Calculated properties

the deprotonation of [Hg(C3H3O4)(OH)(H2O)2] in water to give [Hg(C3H2O4)(OH)(H2O)]⁻, H2O and H⁺ (ligand, in any protonation state: malonate) was studied in r2SCAN-D4/SMD//B3LYP-D4 with no outer waters and a literature proton hydration energy (remark: the same calculation in ωB97M-V/SMD missed its lab check; the method's mean absolute error on like measurements is 4.0 log units), where its negative base-10 logarithm of the acid dissociation constant at 25 °C equals 3.0. Within ωB97M-V/SMD//B3LYP-D4 with 12 explicit outer waters, the dissociation of aqueous [MoO2(C2HO4)2(H2O)] into H⁺ and [MoO2(C2H2O4)(C2O4)(OH)]⁻ (ligand, in any protonation state: oxalate) (remark: this method missed its lab check; the method's mean absolute error on like measurements is 1.6 log units) is found to have a negative base-10 logarithm of the acid dissociation constant at 25 °C of -4.0 and a Δ_rG° at 25 °C of -22.8 kJ mol⁻¹. the dissociation of aqueous [WOCl(OH)2(H2O)2] into H⁺ and [WOCl(OH)3(H2O)]⁻ was studied in ωB97M-V/SMD//B3LYP-D4 with no outer waters and a literature proton hydration energy (remark: this method missed its lab check; the method's mean absolute error on like measurements is 4.1 log units), where its negative base-10 logarithm of the acid dissociation constant at 25 °C equals 0.8 and its Δ_rG° at 25 °C equals 4.7 kJ mol⁻¹. Within ωB97M-V/C-PCM//B3LYP-D4 with no outer waters and a literature proton hydration energy, the ionization equilibrium [AsO2(H3SiO4)(OH)]⁻ ⇌ H⁺ + [AsO3(H3SiO4)]²⁻ in water (ligand, in any protonation state: silicate) (remark: the same calculation in ωB97M-V/SMD missed its lab check) is found to have a negative base-10 logarithm of the acid dissociation constant at 25 °C of 13.2. Within ωB97M-V/SMD//B3LYP-D4 with no outer waters and a literature proton hydration energy, the aqueous equilibrium [Cd(C6H5O2)(H2O)4]⁺ ⇌ [Cd(C6H4O2)(H2O)3] + H2O + H⁺ (ligand, in any protonation state: catecholate) (remark: this method missed its lab check; the method's mean absolute error on like measurements is 4.1 log units) is found to have a negative base-10 logarithm of the acid dissociation constant at 25 °C of 7.5 and a Δ_rG° at 25 °C of 42.9 kJ mol⁻¹. H⁺ release from aqueous [Hg(CH3N5)(OH)(H2O)2]⁺ with elimination of H2O to form dissolved [Hg(CH2N5)(OH)(H2O)] (ligand, in any protonation state: 5-aminotetrazolate) was studied in ωB97M-V/C-PCM//B3LYP-D4 with no outer waters and a literature proton hydration energy (remark: the same calculation in ωB97M-V/SMD missed its lab check), where its negative base-10 logarithm of the acid dissociation constant at 25 °C equals -0.9. the dissociation of aqueous [Pd(C2O4)(H2O)2] into H⁺ and [Pd(C2O4)(OH)(H2O)]⁻ (ligand, in any protonation state: oxalate) was studied in PBE0-D3(BJ)/SMD//B3LYP-D4 with no outer waters and a literature proton hydration energy (remark: the same calculation in ωB97M-V/SMD missed its lab check; the method's mean absolute error on like measurements is 4.1 log units), where its negative base-10 logarithm of the acid dissociation constant at 25 °C equals 6.6. the solution-phase equilibrium [Sc(C2H7O7P2)(H2O)6]²⁺ ⇌ [Sc(C2H6O7P2)(H2O)5]⁺ + H⁺ + H2O (solvent: water) (ligand, in any protonation state: 1-hydroxyethane-1,1-diphosphonate) was studied in PBE0-D3(BJ)/SMD//B3LYP-D4 with no outer waters and a literature proton hydration energy (remark: the same calculation in ωB97M-V/SMD missed its lab check; the method's mean absolute error on like measurements is 4.1 log units), where its negative base-10 logarithm of the acid dissociation constant at 25 °C equals -5.3. the dissociation of [Hg(NH2OH)(H2O)5]²⁺ into [Hg(NH2OH)(OH)(H2O)]⁺, H⁺ and 3 H2O in water (ligand, in any protonation state: hydroxylamine) was studied in ωB97M-V/SMD//B3LYP-D4 with 12 explicit outer waters (remark: this method missed its lab check; the method's mean absolute error on like measurements is 1.6 log units), where its negative base-10 logarithm of the acid dissociation constant at 25 °C equals 6.1 and its Δ_rG° at 25 °C equals 35.0 kJ mol⁻¹. Within PBE0-D3(BJ)/SMD//B3LYP-D4 with 12 explicit outer waters, H⁺ release from aqueous [Sn(NO3)(H2O)3]⁺ with elimination of H2O to form dissolved [Sn(NO3)(OH)(H2O)] (ligand, in any protonation state: nitrate) (remark: the same calculation in ωB97M-V/SMD missed its lab check; the method's mean absolute error on like measurements is 2.2 log units; a species may have a lower form) is found to have a negative base-10 logarithm of the acid dissociation constant at 25 °C of 1.7. Within PBE0-D3(BJ)/SMD//B3LYP-D4 with no outer waters and a literature proton hydration energy, the proton dissociation step [La(NH2OH)(H2O)7]^3+ <=> [La(NH2OH)(OH)(H2O)6]^2+ + H^+ in water (ligand, in any protonation state: hydroxylamine) (remark: the same calculation in ωB97M-V/SMD missed its lab check; the method's mean absolute error on like measurements is 4.1 log units) is found to have a negative base-10 logarithm of the acid dissociation constant at 25 °C of 9.4. the aqueous equilibrium [Ta(H2PO4)2(OH)3(H2O)] ⇌ [Ta(HPO4)(H2PO4)(OH)3]⁻ + H2O + H⁺ (ligand, in any protonation state: phosphate) was studied in PBE0-D3(BJ)/SMD//B3LYP-D4 with no outer waters and a literature proton hydration energy (remark: the same calculation in ωB97M-V/SMD missed its lab check; the method's mean absolute error on like measurements is 4.1 log units), where its negative base-10 logarithm of the acid dissociation constant at 25 °C equals 3.0. the equilibrium [Hf(C2H3O2)(OH)(H2O)4]²⁺ + H2O ⇌ [Hf(C2H3O2)(OH)2(H2O)4]⁺ + H⁺ in aqueous solution (ligand, in any protonation state: acetate) was studied in ωB97M-V/SMD//B3LYP-D4 with 12 explicit outer waters (remark: this method missed its lab check; the method's mean absolute error on like measurements is 1.6 log units), where its negative base-10 logarithm of the acid dissociation constant at 25 °C equals 3.7 and its Δ_rG° at 25 °C equals 21.3 kJ mol⁻¹. the aqueous equilibrium [WO2(C2HO4)(C2H2O4)(OH)(H2O)] ⇌ [WO2(C2HO4)(C2O4)(H2O)]⁻ + H2O + H⁺ (ligand, in any protonation state: oxalate) was studied in ωB97M-V/SMD//B3LYP-D4 with no outer waters and a literature proton hydration energy (remark: this method missed its lab check; the method's mean absolute error on like measurements is 4.1 log units), where its negative base-10 logarithm of the acid dissociation constant at 25 °C equals -11.3 and its Δ_rG° at 25 °C equals -64.5 kJ mol⁻¹. Within PBE0-D3(BJ)/SMD//B3LYP-D4 with no outer waters and a literature proton hydration energy, the aqueous-phase conversion of [Au(C2H7NO)(H2O)]⁺ to [Au(C2H7NO)(OH)] with release of H⁺ (ligand, in any protonation state: ethanolamine) (remark: the same calculation in ωB97M-V/SMD missed its lab check; the method's mean absolute error on like measurements is 4.1 log units) is found to have a negative base-10 logarithm of the acid dissociation constant at 25 °C of 5.3. Within PBE0-D3(BJ)/SMD//B3LYP-D4 with no outer waters and a literature proton hydration energy, the dissociation of aqueous [Cr(C2H5O7P2)(H2O)4] into H⁺ and [Cr(C2H5O7P2)(OH)(H2O)3]⁻ (ligand, in any protonation state: 1-hydroxyethane-1,1-diphosphonate) (remark: the same calculation in ωB97M-V/SMD missed its lab check; the method's mean absolute error on like measurements is 4.1 log units) is found to have a negative base-10 logarithm of the acid dissociation constant at 25 °C of 4.9. Within ωB97M-V/C-PCM//B3LYP-D4 with no outer waters and a literature proton hydration energy, H⁺ release on reaction of aqueous [Mn(C6H5O7)(H2O)4]⁻ with H2O to form [Mn(C6H5O7)(OH)(H2O)4]²⁻ (ligand, in any protonation state: citrate) (remark: the same calculation in ωB97M-V/SMD missed its lab check) is found to have a negative base-10 logarithm of the acid dissociation constant at 25 °C of 16.7. the equilibrium between [Ca(C2H4NO2)(H2O)5]⁺ + H2O and [Ca(C2H4NO2)(OH)(H2O)5] + H⁺ in water (ligand, in any protonation state: glycinate) was studied in r2SCAN-D4/SMD//B3LYP-D4 with no outer waters and a literature proton hydration energy (remark: the same calculation in ωB97M-V/SMD missed its lab check; the method's mean absolute error on like measurements is 4.0 log units), where its negative base-10 logarithm of the acid dissociation constant at 25 °C equals 15.5. the dissociation of aqueous [Mg(SO4)(H2O)5] into H⁺ and [Mg(SO4)(OH)(H2O)4]⁻ (ligand, in any protonation state: sulfate) was studied in r2SCAN-D4/SMD//B3LYP-D4 with 12 explicit outer waters (remark: the same calculation in ωB97M-V/SMD missed its lab check; the method's mean absolute error on like measurements is 2.6 log units), where its negative base-10 logarithm of the acid dissociation constant at 25 °C equals 8.5.